Calculated properties

amorphous SiO₂ surface with an OH density of 4.1 nm⁻², reaction (O)2Hf(NEtMe)2* + H2O → (O)2Hf(NEtMe)(OH)* + HNEtMe (co-reactant's ligand exchange; following O-H* + Hf(NEtMe)4 → O-Hf(NEtMe)3* + HNEtMe and then O-H* + O-Hf(NEtMe)3* → (O)2Hf(NEtMe)2* + HNEtMe; the grafted Hf is bonded to two O of the surface), periodic surface cell, 1.45 nm² | transition-state theory on rev-vdW-DF2//r²SCAN+rVV10 (remark: r2SCAN+rVV10 missed its lab check on barriers; one patch of a glass that a learned potential made; the products lie above the transition state; the reference surface relaxed to a lower form) | log10 of the rate constant of crossing the barrier in s⁻¹ (from the adsorbed state, 100 °C) 11.3 | log10 of the rate constant of crossing the barrier in s⁻¹ (from the adsorbed state, 200 °C) 11.5 | log10 of the rate constant of crossing the barrier in s⁻¹ (from the adsorbed state, 300 °C) 11.7 | log10 of the rate constant of crossing the barrier in s⁻¹ (from the adsorbed state, 400 °C) 11.8
clean Si(001)-2×1, with one Sn atom in the nearest like top site that isn't bonded to the site, reaction Si2H6(g) → Si2H5* + H* (dissociative adsorption) at the two atoms of one dimer (bare Si and bare Si), 2.36 nm² cell | transition-state theory on HSE06-D3(BJ)//r²SCAN+rVV10 (remark: r2SCAN+rVV10 missed its lab check on barriers) | log10 of the rate constant of crossing the barrier in s⁻¹ (from the adsorbed state, 1000 °C) 10.6
otherwise H-covered Si(001)-2×1, reaction SnH2* → Sn* + H2(g) (elimination from an adsorbed fragment; the group's H leaves with one of its own H atoms) bridging neighbouring atoms of two dimers in one row (Si and Si), 2.36 nm² cell | transition-state theory on rev-vdW-DF2//r²SCAN+rVV10 (remark: not checked against measurements) | log10 of the rate constant of crossing the barrier in s⁻¹ (400 °C) 3.3 | log10 of the rate constant of crossing the barrier in s⁻¹ (600 °C) 5.6 | log10 of the rate constant of crossing the barrier in s⁻¹ (800 °C) 7.1 | log10 of the rate constant of crossing the barrier in s⁻¹ (1000 °C) 8.1
otherwise clean silicon (001) surface with 2×1 periodicity and a single germanium atom immediately below the reaction site, reaction BH2* → BH* + H* (decomposition of an adsorbed fragment; the group's H moves to a surface Si atom that is three or more bonds from its site, and its B atom bonds to a surface Si atom that is two bonds from its site) at the two atoms of one dimer (Si-BH2 and Si-H), periodic surface cell, 2.36 nm² | transition-state theory on rev-vdW-DF2//r²SCAN+rVV10 (remark: r2SCAN+rVV10 missed its lab check on barriers; a spin crossing wasn't calculated; a structure isn't fully relaxed; the path was followed in a higher electronic state; the surface rearranged as it relaxed) | log10 of the rate constant of crossing the barrier in s⁻¹ (400 °C) 0.7 | log10 of the rate constant of crossing the barrier in s⁻¹ (600 °C) 3.7 | log10 of the rate constant of crossing the barrier in s⁻¹ (800 °C) 5.6 | log10 of the rate constant of crossing the barrier in s⁻¹ (1000 °C) 6.9
W(110) with 3.5 F/nm² on the terrace, etch step *WO2 + *F → WO2F(g) (the W is an adatom, and takes F from the terrace), 1.13 nm^2 surface supercell | transition-state theory on RPBE//r²SCAN+rVV10 (remark: not checked against measurements; a higher saddle may lie on the way; the products lie above the transition state) | log10 of the rate constant of crossing the barrier in s⁻¹ (25 °C) -4.0 | log10 of the rate constant of crossing the barrier in s⁻¹ (250 °C) 3.1 | log10 of the rate constant of crossing the barrier in s⁻¹ (600 °C) 6.9
ZrF₄ (β polymorph), (100) surface, ligand transfer F* + AlCl(CH3)2 → CH3* + AlFCl(CH3), which hands CH3 to a top Zr atom (originally bonded to 6 F), 1.54 nm^2 surface supercell | transition-state theory on ωB97M-V//r²SCAN+rVV10 (remark: r2SCAN+rVV10 missed its lab check on barriers; a higher saddle may lie on the way; the barrier may be largely the molecule's release from another site; the products lie above the transition state) | log10 of the rate constant of crossing the barrier in s⁻¹ (from the adsorbed state, 150 °C) 1.9 | log10 of the rate constant of crossing the barrier in s⁻¹ (from the adsorbed state, 250 °C) 3.9 | log10 of the rate constant of crossing the barrier in s⁻¹ (from the adsorbed state, 350 °C) 5.3
adsorbate-free AlN(101̄0), reaction Be (adatom) + Al (top layer) → Be (top layer) + Al (adatom) (an adatom's exchange into the top layer), periodic surface cell, 1.23 nm² | transition-state theory on RPBE//r²SCAN+rVV10 (remark: not checked against measurements) | log10 of the rate constant of crossing the barrier in s⁻¹ (1100 °C) 9.4 | log10 of the rate constant of crossing the barrier in s⁻¹ (1350 °C) 10.0 | log10 of the rate constant of crossing the barrier in s⁻¹ (1600 °C) 10.4
hydroxyl-terminated hexagonal La₂O₃(0001) with a surface OH density of 10.0 nm⁻², reaction O-H* + AlCl3 → O-AlCl2* + HCl (first ligand exchange), periodic surface cell, 1.20 nm² | transition-state theory on r²SCAN+rVV10 (remark: this method missed its lab check on barriers; the products lie above the transition state; the saddle may be that of another motion) | log10 of the rate constant of crossing the barrier in s⁻¹ (from an intermediate, 100 °C) -3.5 | log10 of the rate constant of crossing the barrier in s⁻¹ (from an intermediate, 200 °C) 0.1 | log10 of the rate constant of crossing the barrier in s⁻¹ (from an intermediate, 300 °C) 2.5 | log10 of the rate constant of crossing the barrier in s⁻¹ (from an intermediate, 400 °C) 4.2
clean Si(001)-2×1, with one Ga atom just under the site, reaction Si2H6(g) → Si2H5* + H* (dissociative adsorption) at the two atoms of one dimer (bare Si and bare Si), 2.36 nm² cell | transition-state theory on r²SCAN+rVV10 (remark: this method missed its lab check on barriers) | log10 of the rate constant of crossing the barrier in s⁻¹ (from the adsorbed state, 800 °C) 11.6 | log10 of the rate constant of crossing the barrier in s⁻¹ (from the adsorbed state, 1000 °C) 11.7
Cl-covered Ge(001)-2×1, reaction C (second layer) + Ge (top layer) → C (top layer) + Ge (second layer) (direct exchange between the top two layers; the two bonded atoms swap places directly, with no adatom or vacancy to help), 2.56 nm² cell | transition-state theory on r²SCAN+rVV10 (remark: not checked against measurements) | log10 of the rate constant of crossing the barrier in s⁻¹ (300 °C) -9.2 | log10 of the rate constant of crossing the barrier in s⁻¹ (400 °C) -5.8 | log10 of the rate constant of crossing the barrier in s⁻¹ (500 °C) -3.3
bare (001) face of tetragonal-phase SrTiO₃, terminated by a TiO₂ plane, etch step *OH + *OH → *O + H2O(g) (H2O forming from OH and a neighbouring OH; once the site has reacted with 2 HBr), 1.21 nm^2 surface supercell | transition-state theory on ωB97M-V//r²SCAN+rVV10 (remark: not checked against measurements; the initial surface may have a lower form; the products lie above the transition state) | log10 of the rate constant of crossing the barrier in s⁻¹ (25 °C) -4.4 | log10 of the rate constant of crossing the barrier in s⁻¹ (250 °C) 3.0 | log10 of the rate constant of crossing the barrier in s⁻¹ (600 °C) 6.9
clean (111) surface of bixbyite In₂O₃, ligand transfer O* + BF3 → O-BF2* + F*, which hands F to a top In atom (originally bonded to 5 O), 1.78 nm^2 surface supercell | transition-state theory on ωB97M-V//r²SCAN+rVV10 (remark: not checked against measurements; the ligand ends on another atom) | log10 of the rate constant of crossing the barrier in s⁻¹ (from the adsorbed state, 150 °C) 7.8 | log10 of the rate constant of crossing the barrier in s⁻¹ (from the adsorbed state, 250 °C) 9.0 | log10 of the rate constant of crossing the barrier in s⁻¹ (from the adsorbed state, 350 °C) 9.7
GaN (101̄0) surface, otherwise clean, reaction CH3* + H* → CH2* + H2(g) (elimination from an adsorbed fragment; the group's H leaves with the other site's H) at two bonded surface atoms (Ga-CH3 and N-H), periodic surface cell, 1.32 nm² | transition-state theory on ωB97M-V//r²SCAN+rVV10 (remark: not checked against measurements) | log10 of the rate constant of crossing the barrier in s⁻¹ (700 °C) -11.5 | log10 of the rate constant of crossing the barrier in s⁻¹ (900 °C) -7.3 | log10 of the rate constant of crossing the barrier in s⁻¹ (1100 °C) -4.2
hydroxylated rutile SnO2(110), with 4.7 terminal OH and 4.7 bridging OH per nm², reaction O-H* + InCl3 → O-InCl2* + HCl (first ligand exchange), 1.29 nm² cell | transition-state theory on ωB97M-V//r²SCAN+rVV10 (remark: r2SCAN+rVV10 missed its lab check on barriers; other bonds change too; sensitive to the slab's thickness; the products lie above the transition state) | log10 of the rate constant of crossing the barrier in s⁻¹ (from the adsorbed state, 100 °C) -2.3 | log10 of the rate constant of crossing the barrier in s⁻¹ (from the adsorbed state, 200 °C) 0.9 | log10 of the rate constant of crossing the barrier in s⁻¹ (from the adsorbed state, 300 °C) 2.9 | log10 of the rate constant of crossing the barrier in s⁻¹ (from the adsorbed state, 400 °C) 4.3
Nb(110) with 0.8 F/nm² on the terrace, etch step *NbF + *F → NbF2(g) (the Nb is an adatom, and takes F from the terrace), 1.23 nm^2 surface supercell | transition-state theory on rev-vdW-DF2//r²SCAN+rVV10 (remark: not checked against measurements; a higher saddle may lie on the way; the products lie above the transition state) | log10 of the rate constant of crossing the barrier in s⁻¹ (25 °C) 6.2 | log10 of the rate constant of crossing the barrier in s⁻¹ (250 °C) 9.0 | log10 of the rate constant of crossing the barrier in s⁻¹ (600 °C) 10.5
β-Si3N4(0001) with 6.0 NH2 and 6.0 NH per nm², reaction N-MoCl4* + NH3 + NH3 → N-MoCl3(NH2)* + NH3·HCl (co-reactant's ligand exchange; following N-H* + MoCl5 → N-MoCl4* + HCl; the grafted Mo is bonded to one N of the surface; one surface proton has also moved), 1.50 nm² cell | transition-state theory on rev-vdW-DF2//r²SCAN+rVV10 (remark: r2SCAN+rVV10 missed its lab check on barriers; the products lie above the transition state; the saddle may be that of another motion) | log10 of the rate constant of crossing the barrier in s⁻¹ (from the adsorbed state, 100 °C) -1.0 | log10 of the rate constant of crossing the barrier in s⁻¹ (from the adsorbed state, 200 °C) 1.7 | log10 of the rate constant of crossing the barrier in s⁻¹ (from the adsorbed state, 300 °C) 3.4 | log10 of the rate constant of crossing the barrier in s⁻¹ (from the adsorbed state, 400 °C) 4.6
stepped (0001̄) surface of 4H-SiC (bilayer step height), all other surface sites capped by H, reaction CH3* + H* → CH4(g) (recombinative desorption) at an atom of a step's edge and a top atom bonded to it (Si-CH3 and C-H), periodic surface cell, 2.62 nm² | transition-state theory on RPBE//r²SCAN+rVV10 (remark: r2SCAN+rVV10 missed its lab check on barriers) | log10 of the rate constant of crossing the barrier in s⁻¹ (1100 °C) 2.0 | log10 of the rate constant of crossing the barrier in s⁻¹ (1350 °C) 3.8 | log10 of the rate constant of crossing the barrier in s⁻¹ (1600 °C) 5.1
hydroxylated monoclinic HfO₂(001) surface with a bridging OH density of 7.6 nm⁻², reaction O-H* + ZnEt2 → O-ZnEt* + C2H6 (first ligand exchange), periodic surface cell, 1.06 nm² | transition-state theory on HSE06-D3(BJ)//r²SCAN+rVV10 (remark: r2SCAN+rVV10 missed its lab check on barriers) | log10 of the rate constant of crossing the barrier in s⁻¹ (from the adsorbed state, 100 °C) 6.0 | log10 of the rate constant of crossing the barrier in s⁻¹ (from the adsorbed state, 200 °C) 7.3 | log10 of the rate constant of crossing the barrier in s⁻¹ (from the adsorbed state, 300 °C) 8.2 | log10 of the rate constant of crossing the barrier in s⁻¹ (from the adsorbed state, 400 °C) 8.9
clean amorphous InGaZnO₄ surface, reaction MoO2Cl2 → MoO2Cl* + Cl* (dissociative adsorption), slab area 1.16 nm² per cell | transition-state theory on r²SCAN+rVV10 (remark: this method missed its lab check on barriers; one patch of a glass that a learned potential made) | log10 of the rate constant of crossing the barrier in s⁻¹ (from the adsorbed state, 100 °C) 2.8 | log10 of the rate constant of crossing the barrier in s⁻¹ (from the adsorbed state, 200 °C) 5.0 | log10 of the rate constant of crossing the barrier in s⁻¹ (from the adsorbed state, 300 °C) 6.4 | log10 of the rate constant of crossing the barrier in s⁻¹ (from the adsorbed state, 400 °C) 7.4
otherwise bare Si₀.₂₅Ge₀.₇₅(001)-2×1, reaction Cl* + H* → HCl(g) (recombinative desorption) at neighbouring atoms of two dimers in one row (Si-Cl and Si-H), periodic surface cell, 2.51 nm² | transition-state theory on rev-vdW-DF2//r²SCAN+rVV10 (remark: r2SCAN+rVV10 missed its lab check on barriers; one random arrangement of the alloy; the products lie above the transition state; the saddle may be that of another motion) | log10 of the rate constant of crossing the barrier in s⁻¹ (300 °C) -4.5 | log10 of the rate constant of crossing the barrier in s⁻¹ (400 °C) -1.6 | log10 of the rate constant of crossing the barrier in s⁻¹ (500 °C) 0.5